Within PBEsol, the P–vacancy pair moving on the Si sublattice in 3C-SiC (space group F-43m) (path: the lowest for long-range travel, charge 0) (remark: a rival form or path lies close; not checked against measurements) is found to have a lowest principal component of the activation elastic dipole tensor, transition state minus the orientation average of the ground state (positive if the crystal expands) of -1.2 eV, a second-largest eigenvalue of the migration dipole tensor P_sad − ⟨Pgs⟩, ground state averaged over its orientations, positive sign for dilation of 14.0 eV and a highest principal value of the activation elastic dipole tensor (saddle point minus orientation-averaged ground state, positive for expansion) of 24.2 eV.

Within HSE06, migration of the Co interstitial in cubic Sc2O3 (space group Ia-3) (path: the lowest for long-range travel, charge +1) (remark: the supercell may bias an open shell's anisotropy; not checked against measurements) is found to have a lowest principal component of the activation elastic dipole tensor, transition state minus the orientation average of the ground state (positive if the crystal expands) of -3.0 eV, a second-largest eigenvalue of the migration dipole tensor P_sad − ⟨Pgs⟩, ground state averaged over its orientations, positive sign for dilation of 8.0 eV and a highest principal value of the activation elastic dipole tensor (saddle point minus orientation-averaged ground state, positive for expansion) of 9.7 eV.

Within HSE06, migration of the Ga interstitial in theta-Al2O3 (path: the lowest for long-range travel along one line, charge +3) (remark: a rival form or path lies close; not checked against measurements) is found to have a lowest principal component of the activation elastic dipole tensor, transition state minus the orientation average of the ground state (positive if the crystal expands) of -5.3 eV, a second-largest eigenvalue of the migration dipole tensor P_sad − ⟨Pgs⟩, ground state averaged over its orientations, positive sign for dilation of -2.4 eV and a highest principal value of the activation elastic dipole tensor (saddle point minus orientation-averaged ground state, positive for expansion) of 5.1 eV.

Migration of the Si interstitial in zincblende GaAs (space group F-43m) (path: the lowest for long-range travel, charge 0) was studied in r2SCAN (remark: a rival form or path lies close; this method missed its lab check), where its lowest principal component of the activation elastic dipole tensor, transition state minus the orientation average of the ground state (positive if the crystal expands) equals -2.8 eV, its second-largest eigenvalue of the migration dipole tensor P_sad − ⟨Pgs⟩, ground state averaged over its orientations, positive sign for dilation equals -2.2 eV and its highest principal value of the activation elastic dipole tensor (saddle point minus orientation-averaged ground state, positive for expansion) equals 1.6 eV.

Within r2SCAN, migration of the Zn interstitial in sinoite (Si2N2O) (path: the lowest for long-range travel along one line, charge +2) (remark: not checked against measurements) is found to have a lowest principal component of the activation elastic dipole tensor, transition state minus the orientation average of the ground state (positive if the crystal expands) of 4.4 eV, a second-largest eigenvalue of the migration dipole tensor P_sad − ⟨Pgs⟩, ground state averaged over its orientations, positive sign for dilation of 8.8 eV and a highest principal value of the activation elastic dipole tensor (saddle point minus orientation-averaged ground state, positive for expansion) of 15.7 eV.

The Nb–vacancy pair moving on the Ag sublattice in face-centered cubic Ag (path: the lowest for long-range travel) was studied in PBEsol (remark: a rival form or path lies close; this method missed its lab check), where its lowest principal component of the activation elastic dipole tensor, transition state minus the orientation average of the ground state (positive if the crystal expands) equals -2.4 eV, its second-largest eigenvalue of the migration dipole tensor P_sad − ⟨Pgs⟩, ground state averaged over its orientations, positive sign for dilation equals 0.0 eV and its highest principal value of the activation elastic dipole tensor (saddle point minus orientation-averaged ground state, positive for expansion) equals 6.3 eV.

Within r2SCAN, migration of the H interstitial in ZrSiO4 (space group I4_1/amd) (path: the lowest for long-range travel, charge -1) (remark: not checked against measurements) is found to have a lowest principal component of the activation elastic dipole tensor, transition state minus the orientation average of the ground state (positive if the crystal expands) of -6.4 eV, a second-largest eigenvalue of the migration dipole tensor P_sad − ⟨Pgs⟩, ground state averaged over its orientations, positive sign for dilation of -1.3 eV and a highest principal value of the activation elastic dipole tensor (saddle point minus orientation-averaged ground state, positive for expansion) of 3.8 eV.